Q: What does r2SCAN give for Fe₄CoNi₇ (P1̄, triclinic)?
A: The mean Bader atomic volume of iron is 10.5 Å^3, the mean Bader atomic volume of cobalt is 10.8 Å^3 and the mean Bader atomic volume of nickel is 11.3 Å^3.